Calculated properties

At the HSE06 ΔSCF on r²SCAN+rVV10 geometries level, a C atom (in C4H10N; bonded to 3 H and C; one of 3 alike) of reacted SiH2(NHtBu)2 (split into C4H12NSi (on Hf and O) and C4H10N (on Hf)) on clean (-111) face of HfO2 in the monoclinic phase (at a coverage of 0.76/nm²) (remark: not checked against measurements; other products may be lower) shows a core-level C 1s binding-energy shift (relative to C bonded to 3 H and C in gaseous SiH2(NHtBu)2) of -0.20 eV. According to HSE06 ΔSCF on r²SCAN+rVV10 geometries, a C atom (in C4H8O; bonded to 2 H and 2 C; one of 2 alike) of reacted butanal (turned into C4H9O2 (with OH from the slab, on Si)) on α-cristobalite SiO2(101) surface with 4.9 single silanol groups per nm² (at a coverage of 0.61/nm²) (remark: not checked against measurements; other products may be lower) has a core-level C 1s binding-energy shift (relative to C bonded to 2 H and 2 C in gaseous butanal, 1.52 and 1.52 Å from its heavy neighbours) of -0.74 eV. At the RPBE ΔSCF on r²SCAN+rVV10 geometries level, a C atom (in CH3; bonded to 3 H, and to 3 Cu of the surface) of the adsorbed product of the step SiMe3* → SiMe2* + Me* (earlier: SiMe3(NMe2) dissociates at its bond to NMe2) on clean Cu(111) surface (at a coverage of 1.14/nm²) (remark: not checked against measurements; the product may have lower forms) shows a core-level C 1s binding-energy shift (relative to C bonded to 3 H and Si in gaseous SiMe3(NMe2), after adding the adsorbate-free surface's work function) of -1.26 eV. At the RPBE ΔSCF on r²SCAN+rVV10 geometries level, a C atom (bonded to H and 2 N; C-N 1.34 Å) of intact adsorbed 1,2,4-triazole on (2×2)-O/Ru(0001) (0.25 ML, hcp hollow) (at a coverage of 0.99/nm²) (remark: not checked against measurements) shows a core-level C 1s binding-energy shift (relative to C bonded to H and 2 N in gaseous triazole, 1.32 and 1.36 Å from its heavy neighbours, after adding the adsorbate-free surface's work function) of -1.48 eV. According to HSE06 ΔSCF on r²SCAN+rVV10 geometries, a C atom (bonded to 3 H and N; one of 8 alike) of intact adsorbed Ti(NMe2)4 on clean MgO(100) surface (at a coverage of 0.71/nm²) (remark: not checked against measurements) has a core-level C 1s binding-energy shift (relative to C bonded to 3 H and N in gaseous Ti(NMe2)4) of -0.67 eV. According to HSE06 ΔSCF on r²SCAN+rVV10 geometries, a C atom (in C4H12NSi; bonded to 3 H and N; one of 2 alike) of the adsorbed product of the step SiMe2(NMe2)2 → SiMe2(NMe2)* + NMe2* on clean α-Al2O3(0001) surface (at a coverage of 0.73/nm²) (remark: not checked against measurements; the product may have lower forms) has a core-level C 1s binding-energy shift (relative to C bonded to 3 H and N in gaseous SiMe2(NMe2)2) of -0.30 eV. At the r²SCAN ΔSCF on r²SCAN+rVV10 geometries level, a C atom (bonded to 2 H and 2 C; one of 2 alike) of intact adsorbed (benzene)(1,3-cyclohexadiene)ruthenium on clean TiN(100) surface (at a coverage of 0.86/nm²) (remark: not checked against measurements; partly dissociated, with a bond stretched by over 18%; the hole is probably overscreened in this small cell; a charge-transfer final state, so the main line may lie higher) shows a core-level C 1s binding-energy shift (relative to C bonded to 2 H and 2 C in gaseous Ru(C6H6)(chd), after adding the adsorbate-free surface's work function) of -1.33 eV and a final-state (screening) part of the C 1s shift (relative to C bonded to 2 H and 2 C in gaseous Ru(C6H6)(chd), after adding the adsorbate-free surface's work function) of -1.51 eV. According to r²SCAN ΔSCF on r²SCAN+rVV10 geometries, a C atom (in CH3; bonded to 3 H, and to In of the surface) of reacted AlMe3 (split into C2H6Al (on O and Zn) and CH3 (on In)) on InGaZnO4 (amorphous, bare surface) (at a coverage of 0.86/nm²) (remark: not checked against measurements; one small patch, and a learned potential made the glass; other products may be lower) has a core-level C 1s binding-energy shift (relative to C bonded to 3 H and Al in gaseous AlMe3) of 0.02 eV, an initial-state part of the C 1s shift (relative to C bonded to 3 H and Al in gaseous AlMe3) of 1.64 eV and a final-state (screening) part of the C 1s shift (relative to C bonded to 3 H and Al in gaseous AlMe3) of -1.62 eV. According to PBEsol ΔSCF on r²SCAN+rVV10 geometries, a C atom (bonded to 2 C and 2 Co) of intact adsorbed dicobalt hexacarbonyl tert-butylacetylene on O-covered Ir(111) (0.25 ML, fcc sites, 2×2) (at a coverage of 0.98/nm²) (remark: not checked against measurements; at best metastable, as a reacted form is lower) has a core-level C 1s binding-energy shift (relative to C bonded to 2 C and 2 Co in gaseous CCTBA, after adding the adsorbate-free surface's work function) of -0.63 eV. According to PBEsol ΔSCF on r²SCAN geometries, C on N's site next to a vacancy of N in beta-Si3N4 [P63/m] (charge +2, on the N site with 3 Si at 1.73 Å and the N site with 3 Si at 1.73 to 1.74 Å, atom: C with 3 Si at 1.68 to 1.78 Å, part of the defect) (remark: such values missed their lab check) has a core-level C 1s binding-energy shift (relative to C on Si's site at charge 0) of -6.20 eV. According to PBEsol ΔSCF on r²SCAN+rVV10 geometries, a C atom (bonded to 2 C and N; one of 2 alike) of intact adsorbed benzotriazole on bare (001) surface of C54-TiSi2 (at a coverage of 0.64/nm²) (remark: not checked against measurements; the thin slab distorts; the surface is metastable, as it has a lower form) has a core-level C 1s binding-energy shift (relative to C bonded to N and 2 C in gaseous benzotriazole, 1.38, 1.40 and 1.41 Å from its heavy neighbours, after adding the adsorbate-free surface's work function) of -1.68 eV. According to r²SCAN ΔSCF on r²SCAN+rVV10 geometries, a C atom (bonded to 3 H and C; C-C 1.52 Å) of intact adsorbed ZnEt2 on bare Mo(110) (coverage 0.89 per nm²) (remark: not checked against measurements; at best metastable, as a reacted form is lower) has a core-level C 1s binding-energy shift (relative to C bonded to 3 H and C in gaseous ZnEt2, after adding the adsorbate-free surface's work function) of -1.23 eV, an initial-state part of the C 1s shift (relative to C bonded to 3 H and C in gaseous ZnEt2, after adding the adsorbate-free surface's work function) of 1.56 eV and a final-state (screening) part of the C 1s shift (relative to C bonded to 3 H and C in gaseous ZnEt2, after adding the adsorbate-free surface's work function) of -2.79 eV.